DFT results

1. vacancy-compensated Y-doped Pca2₁ Hf0.5Zr0.5O2, Y on 6.25% of cation sites and vacancies on 1.56% of O sites, stress-free, single Hf15Zr15Y2O63 special quasirandom structure, collective polarization reversal through the nonpolar tetragonal intermediate: DFT-LDA (remark: the same calculation in r2SCAN+rVV10 missed its lab check; real films switch at far lower fields) intrinsic E_c from the steepest slope of the path (forward) 9.5 MV/cm, intrinsic coercive field from max. dE/dP along the path, backward switching 8.0 MV/cm
2. Hf0.5Zr0.5O2 (Pca2₁) doped with Si at 6.25% of the cation sublattice, (111)-oriented film at -1% epitaxial strain, biaxial, one Hf15Zr15Si2O64 special quasirandom structure, uniform switching through the t-phase: r2SCAN meta-GGA (remark: the same calculation in r2SCAN+rVV10 missed its lab check; the tetragonal structure is distorted; real films switch at far lower fields) intrinsic E_c from the steepest slope of the path (forward) 11.2 MV/cm, intrinsic coercive field from max. dE/dP along the path, backward switching 9.1 MV/cm
3. vacancy-compensated Sm-doped Pca2₁ HfO2, Sm on 6.25% of cation sites and vacancies on 1.56% of O sites, stress-free, single Hf30Sm2O63 special quasirandom structure, collective polarization reversal through the nonpolar tetragonal intermediate: DFT (PBEsol) (remark: the same calculation in r2SCAN+rVV10 missed its lab check; the tetragonal structure is distorted; real films switch at far lower fields) intrinsic E_c from the steepest slope of the path (forward) 15.2 MV/cm, intrinsic coercive field from max. dE/dP along the path, backward switching 10.8 MV/cm
4. wurtzite Al0.75Sc0.25N with Zn on 4.17% of the cation sites and O on 4.17% of the anion sites, stress-free, one quasi-random Al34Sc12Zn2N46O2 cell, uniform polarization reversal through the layered hexagonal structure: DFT (PBEsol) (remark: the same calculation in r2SCAN+rVV10 missed its lab check; real films switch at far lower fields) intrinsic E_c from the steepest slope of the path (forward) 14.5 MV/cm, intrinsic coercive field from max. dE/dP along the path, backward switching 13.9 MV/cm
5. polar orthorhombic (Pca21) Hf0.5Zr0.5O2 with Al on 12.5% of the cation sites and F on 6.25% of the anion sites, stress-free, one quasi-random Hf14Zr14Al4O60F4 cell, uniform polarization reversal through the tetragonal structure: DFT (PBEsol) (remark: the same calculation in r2SCAN+rVV10 missed its lab check; a more distorted form of the stress-free polar phase is lower; the tetragonal structure is distorted; real films switch at far lower fields) intrinsic E_c from the steepest slope of the path (forward) 15.3 MV/cm, intrinsic coercive field from max. dE/dP along the path, backward switching 17.2 MV/cm
6. Lu-doped wurtzite AlN with Lu on 8.33% of cation sites, (0001) film with ε_xx = ε_yy = -3% in the film plane, one Al44Lu4N48 SQS supercell, all dipoles reversed together via the layered hexagonal structure: r2SCAN+rVV10 (remark: this method missed its lab check; real films switch at far lower fields) intrinsic E_c from the steepest slope of the path (forward) 51.2 MV/cm, intrinsic coercive field from max. dE/dP along the path, backward switching 51.1 MV/cm
7. vacancy-compensated Sc-doped Pca2₁ ZrO2, Sc on 6.25% of cation sites and vacancies on 1.56% of O sites, (111) film, +3% biaxial strain, Zr30Sc2O63 SQS cell, homogeneous polarization switching via Pbcm with O crossing the cation planes: r2SCAN+rVV10 (remark: this method missed its lab check; the polar phase is strongly distorted; real films switch at far lower fields) intrinsic E_c from the steepest slope of the path (forward) 15.8 MV/cm, intrinsic coercive field from max. dE/dP along the path, backward switching 16.2 MV/cm
8. noncentrosymmetric orthorhombic Pca2₁ polymorph of HfO2, (101) film, biaxial strain ε = -2%, uniform switching, oxygen passing through the cation planes via the Pbcm structure: r2SCAN+rVV10 (remark: this method missed its lab check; real films switch at far lower fields) intrinsic E_c from the steepest slope of the path (forward) 15.7 MV/cm, intrinsic coercive field from max. dE/dP along the path, backward switching 15.8 MV/cm
9. polar orthorhombic (Pca21) ZrO2 with Ge on 6.25% of the cation sites, (111) film at -1% biaxial strain, one quasi-random Zr30Ge2O64 cell, uniform polarization reversal with oxygen crossing the cation planes, through Pbcm: DFT-LDA (remark: the same calculation in r2SCAN+rVV10 missed its lab check; real films switch at far lower fields) intrinsic E_c from the steepest slope of the path (forward) 15.8 MV/cm, intrinsic coercive field from max. dE/dP along the path, backward switching 16.1 MV/cm
10. polar orthorhombic (Pca21) ZrO2 with Sr on 6.25% of the cation sites and compensating vacancies on 3.12% of the O sites, with the dopants filling adjacent cation planes in turn, normal to the polar phase's b axis, stress-free Zr30Sr2O62 supercell, uniform polarization switching through the Pbcm phase, oxygen passing through the cation planes: r2SCAN meta-GGA (remark: the same calculation in r2SCAN+rVV10 missed its lab check; real films switch at far lower fields) intrinsic E_c from the steepest slope of the path (forward) 18.0 MV/cm, intrinsic coercive field from max. dE/dP along the path, backward switching 18.0 MV/cm
11. vacancy-compensated Al-doped Pca2₁ HfO2, Al on 6.25% of cation sites and vacancies on 1.56% of O sites, (001) film, +1% biaxial strain, Hf30Al2O63 SQS cell, homogeneous polarization switching via Pbcm with O crossing the cation planes: r2SCAN meta-GGA (remark: the same calculation in r2SCAN+rVV10 missed its lab check; real films switch at far lower fields) intrinsic E_c from the steepest slope of the path (forward) 20.9 MV/cm, intrinsic coercive field from max. dE/dP along the path, backward switching 17.6 MV/cm
12. wurtzite Al0.67Sc0.33N in which Zn replaces 6.25% of the cations and 2.08% of the N sites are left vacant for charge compensation, σ = 0, Al29Sc16Zn3N47 SQS (one configuration), homogeneous P reversal, wurtzite → h-BN-like → inverted wurtzite: r2SCAN meta-GGA (remark: the same calculation in r2SCAN+rVV10 missed its lab check; real films switch at far lower fields) intrinsic E_c from the steepest slope of the path (forward) 14.0 MV/cm, intrinsic coercive field from max. dE/dP along the path, backward switching 12.5 MV/cm
13. polar orthorhombic (Pca21) ZrO2 with Sr on 3.12% of the cation sites and compensating vacancies on 1.56% of the O sites, stress-free, one quasi-random Zr31SrO63 cell, uniform polarization reversal with the polar and spacer layers swapping roles: r2SCAN meta-GGA (remark: the same calculation in r2SCAN+rVV10 missed its lab check; real films switch at far lower fields) intrinsic E_c from the steepest slope of the path (forward) 8.5 MV/cm, intrinsic coercive field from max. dE/dP along the path, backward switching 7.0 MV/cm
14. wz-ZnO:Na,Sc with 4.17% Na and 4.17% Sc as percentages of all cation sites, σ = 0, Zn44Na2Sc2O48 SQS (one configuration), homogeneous P reversal, wurtzite → h-BN-like → inverted wurtzite: r2SCAN meta-GGA (remark: the same calculation in r2SCAN+rVV10 missed its lab check; real films switch at far lower fields) intrinsic E_c from the steepest slope of the path (forward) 14.5 MV/cm, intrinsic coercive field from max. dE/dP along the path, backward switching 13.8 MV/cm
15. vacancy-compensated Mg-doped Pca2₁ Hf0.5Zr0.5O2, Mg on 3.12% of cation sites and vacancies on 1.56% of O sites, (001)-oriented film at 0% epitaxial strain, biaxial, one Zr16Hf15MgO63 special quasirandom structure, uniform switching through the t-phase: r2SCAN meta-GGA (remark: the same calculation in r2SCAN+rVV10 missed its lab check; real films switch at far lower fields) intrinsic E_c from the steepest slope of the path (forward) 11.4 MV/cm, intrinsic coercive field from max. dE/dP along the path, backward switching 10.5 MV/cm
16. vacancy-compensated Y-doped Pca2₁ Hf0.5Zr0.5O2, Y on 6.25% of cation sites and vacancies on 1.56% of O sites, ε = +1% (biaxial), (001) film, Hf15Zr15Y2O63 SQS supercell, uniform P reversal, spacer and polar layers trading places: r2SCAN meta-GGA (remark: the same calculation in r2SCAN+rVV10 missed its lab check; real films switch at far lower fields) intrinsic E_c from the steepest slope of the path (forward) 17.3 MV/cm, intrinsic coercive field from max. dE/dP along the path, backward switching 22.4 MV/cm
17. vacancy-compensated La-doped Pca2₁ Hf0.5Zr0.5O2, La on 6.25% of cation sites and vacancies on 1.56% of O sites, (001)-oriented film at -1% epitaxial strain, biaxial, one Hf15Zr15La2O63 special quasirandom structure, uniform switching through the t-phase: r2SCAN+rVV10 (remark: this method missed its lab check; the tetragonal structure is distorted; real films switch at far lower fields) intrinsic E_c from the steepest slope of the path (forward) 17.6 MV/cm, intrinsic coercive field from max. dE/dP along the path, backward switching 7.5 MV/cm
18. HfO2 (Pca2₁) doped with Ti at 6.25% of the cation sublattice, (111)-oriented film at +1% epitaxial strain, biaxial, one Hf30Ti2O64 special quasirandom structure, uniform switching through the t-phase: DFT-LDA (remark: the same calculation in r2SCAN+rVV10 missed its lab check; the tetragonal structure is distorted; real films switch at far lower fields) intrinsic E_c from the steepest slope of the path (forward) 15.1 MV/cm, intrinsic coercive field from max. dE/dP along the path, backward switching 20.4 MV/cm
19. ZrO2 (Pca2₁) doped with Ti at 6.25% of the cation sublattice, (111) film, +2% biaxial strain, Zr30Ti2O64 SQS cell, homogeneous polarization switching via Pbcm with O crossing the cation planes: DFT-LDA (remark: the same calculation in r2SCAN+rVV10 missed its lab check; real films switch at far lower fields) intrinsic E_c from the steepest slope of the path (forward) 14.2 MV/cm, intrinsic coercive field from max. dE/dP along the path, backward switching 15.1 MV/cm
20. wz-GaN:Mg,Nb with 25% Mg and 12.5% Nb as percentages of all cation sites, σ = 0, Ga30Mg12Nb6N48 SQS (one configuration), homogeneous P reversal, wurtzite → h-BN-like → inverted wurtzite: DFT-LDA (remark: the same calculation in r2SCAN+rVV10 missed its lab check; real films switch at far lower fields) intrinsic E_c from the steepest slope of the path (forward) 20.2 MV/cm, intrinsic coercive field from max. dE/dP along the path, backward switching 19.5 MV/cm
21. polar orthorhombic (Pca21) Hf0.5Zr0.5O2 with Ga on 6.25% of the cation sites and compensating vacancies on 1.56% of the O sites, (111) film at 0% biaxial strain, one quasi-random Hf15Zr15Ga2O63 cell, uniform polarization reversal through the tetragonal structure: r2SCAN+rVV10 (remark: this method missed its lab check; the tetragonal structure is distorted; real films switch at far lower fields) intrinsic E_c from the steepest slope of the path (forward) 8.2 MV/cm, intrinsic coercive field from max. dE/dP along the path, backward switching 4.6 MV/cm
22. vacancy-compensated Ba-doped Pca2₁ ZrO2, Ba on 3.12% of cation sites and vacancies on 1.56% of O sites, (001) film, 0% biaxial strain, Zr31BaO63 SQS cell, homogeneous polarization switching via Pbcm with O crossing the cation planes: DFT-LDA (remark: the same calculation in r2SCAN+rVV10 missed its lab check; real films switch at far lower fields) intrinsic E_c from the steepest slope of the path (forward) 16.2 MV/cm, intrinsic coercive field from max. dE/dP along the path, backward switching 15.3 MV/cm
23. vacancy-compensated Gd-doped Pca2₁ Hf0.5Zr0.5O2, Gd on 6.25% of cation sites and vacancies on 1.56% of O sites, (111)-oriented film at -3% epitaxial strain, biaxial, one Hf15Zr15Gd2O63 special quasirandom structure, uniform switching through the t-phase: r2SCAN meta-GGA (remark: the same calculation in r2SCAN+rVV10 missed its lab check; real films switch at far lower fields) intrinsic E_c from the steepest slope of the path (forward) 10.2 MV/cm, intrinsic coercive field from max. dE/dP along the path, backward switching 4.1 MV/cm
24. Ga-doped wurtzite Al0.67Sc0.33N with Ga on 16.7% of cation sites, (0001) film with ε_xx = ε_yy = -1% in the film plane, one Al24Sc16Ga8N48 SQS supercell, all dipoles reversed together via the layered hexagonal structure: DFT-LDA (remark: the same calculation in r2SCAN+rVV10 missed its lab check; real films switch at far lower fields) intrinsic E_c from the steepest slope of the path (forward) 25.3 MV/cm, intrinsic coercive field from max. dE/dP along the path, backward switching 25.5 MV/cm
25. polar orthorhombic (Pca21) HfO2 with Ce on 6.25% of the cation sites, (001) film at -3% biaxial strain, one quasi-random Hf30Ce2O64 cell, uniform polarization reversal with the polar and spacer layers swapping roles: r2SCAN meta-GGA (remark: the same calculation in r2SCAN+rVV10 missed its lab check; real films switch at far lower fields) intrinsic E_c from the steepest slope of the path (forward) 18.2 MV/cm, intrinsic coercive field from max. dE/dP along the path, backward switching 18.2 MV/cm
26. polar orthorhombic Hf0.5Zr0.5O2 (space group Pca2_1) with 3.12% of the cations replaced by Gd and 1.56% of the anions replaced by F, zero pressure, single Zr16Hf15GdO63F SQS realization, uniform (no nucleation or domain walls) switching via Pbcm with through-plane O displacement past the cations: DFT (PBEsol) (remark: the same calculation in r2SCAN+rVV10 missed its lab check; real films switch at far lower fields) intrinsic E_c from the steepest slope of the path (forward) 15.8 MV/cm, intrinsic coercive field from max. dE/dP along the path, backward switching 15.7 MV/cm
27. vacancy-compensated Sc-doped Pca2₁ HfO2, Sc on 6.25% of cation sites and vacancies on 1.56% of O sites, ε = -3% (biaxial), (001) film, Hf30Sc2O63 SQS supercell, uniform P reversal, spacer and polar layers trading places: r2SCAN+rVV10 (remark: this method missed its lab check; real films switch at far lower fields) intrinsic E_c from the steepest slope of the path (forward) 16.3 MV/cm, intrinsic coercive field from max. dE/dP along the path, backward switching 15.6 MV/cm
28. vacancy-compensated Y-doped Pca2₁ ZrO2, Y on 6.25% of cation sites and vacancies on 1.56% of O sites, (111) film, +1% biaxial strain, Zr30Y2O63 SQS cell, homogeneous polarization switching via Pbcm with O crossing the cation planes: r2SCAN+rVV10 (remark: this method missed its lab check; real films switch at far lower fields) intrinsic E_c from the steepest slope of the path (forward) 16.4 MV/cm, intrinsic coercive field from max. dE/dP along the path, backward switching 15.0 MV/cm
29. polar orthorhombic (Pca21) ZrO2 with Ge on 6.25% of the cation sites and uncompensated vacancies on 3.12% of the O sites, stress-free, one quasi-random Zr30Ge2O62 cell, uniform polarization reversal with the polar and spacer layers swapping roles: r2SCAN+rVV10 (remark: this method missed its lab check; real films switch at far lower fields) intrinsic E_c from the steepest slope of the path (forward) 12.5 MV/cm, intrinsic coercive field from max. dE/dP along the path, backward switching 3.3 MV/cm
30. polar orthorhombic ZrO2 (space group Pca2_1) with 3.12% of the cations replaced by Ga and 1.56% of the anions replaced by F, stress-free, one SQS (Zr31GaO63F), homogeneous switching, polar layers become spacers and spacers become polar: r2SCAN meta-GGA (remark: the same calculation in r2SCAN+rVV10 missed its lab check; another path to the same state is lower; real films switch at far lower fields) intrinsic E_c from the steepest slope of the path (forward) 13.0 MV/cm, intrinsic coercive field from max. dE/dP along the path, backward switching 10.3 MV/cm
31. polar orthorhombic (Pca21) ZrO2 with Si on 6.25% of the cation sites, (111) film at +1% biaxial strain, one quasi-random Zr30Si2O64 cell, uniform polarization reversal with oxygen crossing the cation planes, through Pbcm: DFT-LDA (remark: the same calculation in r2SCAN+rVV10 missed its lab check; the polar phase is strongly distorted; real films switch at far lower fields) intrinsic E_c from the steepest slope of the path (forward) 15.7 MV/cm, intrinsic coercive field from max. dE/dP along the path, backward switching 22.9 MV/cm
32. wz-ZnO:Na,Al with 16.7% Na and 16.7% Al as percentages of all cation sites, σ = 0, Zn32Na8Al8O48 SQS (one configuration), homogeneous P reversal, wurtzite → h-BN-like → inverted wurtzite: DFT-LDA (remark: the same calculation in r2SCAN+rVV10 missed its lab check; real films switch at far lower fields) intrinsic E_c from the steepest slope of the path (forward) 15.1 MV/cm, intrinsic coercive field from max. dE/dP along the path, backward switching 15.8 MV/cm